At the r2SCAN+rVV10 level, a free-standing 2D crystal of orthorhombic CrI2 (chromous iodide) in #36 (4 monolayers) shows a net spin moment of 1.33 Bohr magnetons per atom.